SnPt2S2Se4 (P3m1, #156) / HSE06+D3(BJ) / formation energy: -0.48 eV atom⁻¹
Sr4PdAg3 (R-3m, #166) / DFT (LDA) / formation energy: -0.31 eV atom⁻¹